Simulation summary

compound & space group & case & method & remark & result \\
\hline
Al-Sc compound Al$_3$Sc & No. 221 & $\mathrm{Hf_{Al}}$ & RPBE & not checked against measurements & defect formation energy relative to the lowest-energy Hf site at the Al-rich limit where a native defect becomes spontaneous 3.08 eV; defect formation energy relative to the lowest-energy Hf site at the Sc-rich limit where a native defect becomes spontaneous 0.11 eV; ΔE$_f$ relative to the most stable Hf site (midpoint chemical potentials) 1.60 eV \\
the 180° domain wall on (110) in tetragonal KNbO3 & - & at -3% biaxial strain across the polar axis & HSE06 on r2SCAN+rVV10 geometries & not checked against measurements & calculated band gap E$_g$ (of a single domain, on the supercell's k-mesh) 3.14 eV; calculated band gap E$_g$ (with the walls, on the supercell's k-mesh) 3.12 eV; VBM shift relative to a single domain 0.01 eV; CBM shift with respect to the single domain -0.01 eV \\
aluminum nitride (AlN) & - & $\mathrm{Si_{Al}}$-$\mathrm{V_{Al}}$ associate, global-minimum configuration found for each charge state & DD-r2SCAN & not checked against measurements & minimum principal component of the elastic dipole tensor, charge state -2, Fermi level at the valence band maximum (positive for expansion) -13.4 eV; intermediate principal value of the force dipole tensor (elastic dipole, positive for dilation of the crystal) in the -2 charge state, E$_F$ at the valence band top 10.5 eV; most positive principal value of the elastic dipole tensor for charge state -2, Fermi level pinned at the VBM (positive for an expansive defect) 13.6 eV \\
SiC & No. 186 & 4H, loaded perpendicular to the (10$\bar{1}$0) planes, transverse cell dimensions clamped & DFT (r2SCAN) & - & in-plane normal stress along [$\bar{1}$2$\bar{1}$0] at maximum stress (tension positive) 6.23 GPa; normal stress along the in-plane direction transverse to [$\bar{1}$2$\bar{1}$0] at the highest stress (tensile positive, compressive negative) 4.82 GPa; shortest Si–C bond length at peak stress among bonds present in the unstrained crystal 1.89 Å; maximum Si–C bond length at peak stress (bonds as defined in the unstrained crystal) 2.21 Å \\
a Si dangling bond (backed by two Ge and one Si) near the interface of HfO2/SiO2 on Si0.75Ge0.25(001) strained to Si & - & 0.6 Å into the Si0.75Ge0.25 from interface 4, the lower (001) face of Si0.75Ge0.25 against SiO2, total charge 0, reaction: Si• + H2 → Si-H + H & HISS & one path at one site in one model; the released atom ends up bonded, not free; an end point may not be fully relaxed; the path dips below its end; the same calculation in HSE06 missed its lab check & E$_{FS}$ − E$_{IS}$ 0.67 eV \\
the gas-phase ion-pair formation e⁻ + ScH(NHMe)2 → ScH(NHMe)⁻ + NHMe⁺ (rearranged) + e⁻ & - & - & PBE0-D3(BJ)//ωB97X-D3(BJ) & not checked against measurements & reaction threshold energy from thermochemistry at 0 K 9.43 eV \\
OH-terminated amorphous SiO$_2$ (4.1 OH nm⁻²) & - & etch step (*O)3SiF + MeOH(g) → (*O)2SiF(OCH3) + *OH (MeOH breaking the Si-O back bond), at the Si atom initially bonded to one F (1.58 Å) and three O (1.60, 1.61, 1.63 Å), 1.63 Å bond cleaved, 1.45 nm² surface cell & r2SCAN+rVV10 & one patch of a glass that a learned potential made; one site of one small amorphous model; the reference surface relaxed to a lower form; the surface is metastable, as it has a lower form & out-of-plane dipole change per cell with the reaction products still adsorbed (relative to the surface before reaction, positive outwards) 0.19 e Å \\
gas-phase dissociation Si(OH)2(OMe) → Si(OH)(OMe) + OH & - & - & PBE0-D3(BJ)//ωB97X-D3(BJ) & not checked against measurements & energy required to break the bond at T = 0 K 3.42 eV \\
amorphous oxide with a metal composition of In:Ga:Zn = 5:1:6 & - & Zn atom (neighbours O at 1.94, 1.96, 2.01 and 2.03 Å; H at 1.80 Å; nearest metal Zn at 2.85 Å; 1.8 Å from the defect) at interstitial H (charge 0; as H on metal; nearest metals Zn at 1.8 Å, Zn at 1.8 Å, In at 2.1 Å, Zn at 2.9 Å and In at 3.5 Å) & DFT (r2SCAN) & a learned potential made the glass; the structure isn't a minimum in HSE06; this form is never the stable one in HSE06 & atomic s spin population ρ$_s$ in the PAW sphere -0.009 electrons; p component of the local spin magnetization in the PAW sphere -0.006 electrons; local d spin magnetization in the PAW sphere 0.064 electrons \\
NH$_2$/NH-terminated β-Si$_3$N$_4$(0001) (6.0 and 6.0 nm⁻², respectively) & - & etch step (*N)2SiF2 + H(g) → (*N)SiF2• + *NH (H• breaking the Si-N back bond, from the N side; once the site has reacted with 1 HF; the site also has a dative bond to *NH2), 1.50 nm² supercell & RPBE//r2SCAN+rVV10 & not checked against measurements; its electronic state is in doubt & reaction energy relative to the separated reactants 0.27 eV \\
Cu & No. 225 & Ni_Cu-O_i pair, 4.03 Å pair in a 108-site cell, 1 host atom common to both first shells, O–Cu coordination number 6 & DFT (r2SCAN) & - & atomic magnetic moment of nickel 0.00 μB; atomic magnetic moment of oxygen 0.00 μB \\
second transition state in the aqueous cleavage of the Si-N bond of Si(NH2)2(OH)-NH2 (a cluster model of silicon nitride) by F⁻ & - & 3 further explicit waters, etchant at 1 mol/L, associative path; at this point: H transfer & B3LYP-D4/C-PCM & - & d(Si–N) for the bond to the leaving group 1.882 Å; magnitude of the imaginary vibrational frequency 942 cm⁻¹ \\
a free-standing (110) film of 6 cation layers cut from tetragonal (P42/nmc) ZrO2 & - & indexed on a 3.6 × 3.6 × 5.2 Å cell, at +1.5% biaxial strain, bare, held to its symmetry & LDA on r2SCAN+rVV10 geometries & not checked against measurements & E$_{bulk}$(parent crystal, same strain) − E$_{bulk}$(monoclinic P21/c, unstrained) 105.5 meV per cation \\
indium arsenide (InAs) & - & $\mathrm{Te_{As}}$, q = +1, defect density 1×10²⁰ cm⁻³, without phonon-carrier scattering & r2SCAN + T-matrix and Boltzmann transport & this method missed its lab check on dopants that give free carriers; the defect's scattering is probably a little low; the host's gap nearly or wholly closes in this functional & κ$_{lat}$(200 K) 25.8 W/(m K); κ$_{lat}$(400 K) 13.1 W/(m K); κ$_{lat}$(600 K) 8.45 W/(m K) \\
bare molybdenum(110) & - & reaction [C5H14NSi]* + GaMe3 → Me* + [C5H14NSi]GaMe2* (GaMe3 = trimethylgallium) at a full inhibitor layer of (dimethylamino)trimethylsilane (bound by SiMe3(NMe2) → SiC5H14N* + ½ H2; 2.0 per nm²), 1.54 nm² supercell, gas pressure 10 Pa & transition-state theory on rev-vdW-DF2//r2SCAN+rVV10 & not checked against measurements; from a constrained structure, not a true saddle; with estimated vibrations & log10 k$_{fwd}$ (k$_{fwd}$ in s⁻¹, adsorbed reactant) at 250 °C 4.7 \\
low-density amorphous InGaZnO$_4$ (5.53 g/cm³) & - & O atom (bonded to 1 In, 1 Ga and 1 Zn at 1.91 to 2.06 Å), defect-free quenched configuration #1 & DFT (r2SCAN) & such values missed their lab check; a learned potential made the glass & ¹⁷O C_Q 3.29 MHz; η (EFG) 0.37 \\
Be-doped wurtzite Zn$_{0.67}$Mg$_{0.33}$O with Be on 8.33% of cation sites & - & fully relaxed, single Zn$_{28}$Mg$_{16}$Be$_4$O$_{48}$ SQS, single domain & DFT (r2SCAN) & not checked against measurements & stress-form piezoelectric constant (e33) 1.41 C/m²; stress-form piezoelectric constant (e31) -0.61 C/m²; stress-form piezoelectric constant (e15) -0.42 C/m²; effective piezoelectric stress coefficient e$_{31}$,f of a clamped film -1.35 C/m² \\
thermal ALD of NiAl on Al/Ni-terminated NiAl(110) from Ni(tmeda)Cl2, then Al(CH3)3 & - & doses: 10 Pa for 2 s then 100 Pa for 10 s, with 5 s purges, tmeda: tetramethylethylenediamine & a mean-field microkinetic model on rev-vdW-DF2 (worse than guessing on published processes) & this model missed its lab check; the model has no sink for the precursor's carbon, so any that stays limits growth; no growth of NiAl, with solid C favoured; that may be false, as this functional puts deposition too far uphill & net areal density of Al atoms added per cycle at 100 °C 0.00 atoms/nm²; net areal density of Ni atoms added per cycle at 100 °C 0.00 atoms/nm² \\
amorphous oxide with a metal composition of In:Ga:Zn = 1:1:4 & - & O atom (of a hydroxyl; neighbours Ga at 1.90 Å (which has 4 O), Zn at 2.04 Å (4 O); H at 0.981 Å; 0.98 Å from the defect) at interstitial H (charge +1; as a hydroxyl; nearest metals Ga at 2.4 Å, Zn at 2.6 Å, In at 2.6 Å, Ga at 3.1 Å and Ga at 3.5 Å), 1 eV broadening applied, energy calibrant: measured ZnO peak & r2SCAN with half a core hole & not checked against measurements; a learned potential made the glass & O K-edge XAS peak cross-section (1st of 2 peaks) 1.55 Mb; O K-edge XAS intensity at the top of peak 2 of 2 (as a cross section) 0.44 Mb \\
gas-phase ion-pair formation e⁻ + MgCl(OtBu) → Mg(OtBu)⁺ (rearranged) + Cl⁻ + e⁻ & - & - & ωB97M-V//ωB97X-D3(BJ) & not checked against measurements & reaction threshold energy from thermochemistry at 0 K 8.27 eV \\
the reaction Ru(Me-amd)2(CO)2(g) + 4 (CH3)2NNH2(g) → Ru(s) + 4 CH3NCH2(g) + 8 HCN(g) + 2 CO(g) + 11 H2(g) & - & Me-amd: N,N'-dimethylacetamidinate & r2SCAN+rVV10//rev-vdW-DF2 & this method missed its lab check, putting depositions too far uphill & ΔE$_{rxn}$ (electronic) 18.86 eV; ΔG$_{rxn}$ (200 °C, each gas at 1 bar) 2.02 eV; ΔG$_{rxn}$ (300 °C, each gas at 1 bar) -0.80 eV; ΔG$_{rxn}$ (400 °C, each gas at 1 bar) -3.64 eV \\
α-Al$_2$O$_3$ & - & $\mathrm{Cu_{i}}$, charge +3, spin 1, about S6 symmetry, nucleus: Cu with 6 O at 1.92 Å, part of the defect and with the most spin & r2SCAN on HSE06 geometries & not checked against measurements & copper-63 quadrupolar coupling constant -0.97 MHz \\
clean (010)-oriented NiSi surface (Pnma convention, b shorter than a and c) & - & surface Ni atom (bonded to 4 Si, and to S of the adsorbate; 0.2 Å above the adsorbate-free surface's top heavy atom) beside reacted SF6 (split into F3S (on Ni) and 3 × F (on Si)), surface concentration Γ = 0.89 nm⁻² & r2SCAN+rVV10 & the thin slab distorts; the surface is metastable, as it has a lower form; other products may be lower & Ni-Si bond length (min) 2.31 Å; longest Ni-Si bond distance 2.44 Å; r(Ni_surf–S_ads) 1.94 Å \\
gas-phase reaction Mo(OMe)4 → MoH(OMe)3 + HCHO & - & - & ωB97M(2)//PBE0-D3(BJ) & not checked against measurements; a ground state's spin is unsure & molar enthalpy of reaction, Δ_rH_m, at 298 K 156.8 kJ mol⁻¹ \\